Calculated properties

Ru(hfac)(CO) adsorbed on Ru(0001), hfac: hexafluoroacetylacetonate by rev-vdW-DF2 -> shortest Ru(adsorbate)–Ru(surface) bond length 2.36 Å, d_min(C–Ru), adsorbate C to surface Ru 2.00 Å, d_min(O–Ru), adsorbate O to surface Ru 2.16 Å, length of the Ru–C bond in the adsorbed state 2.06 Å, longest C-O bond length in the adsorbate 1.39 Å, length of the Ru–O bond in the adsorbed state 1.97 Å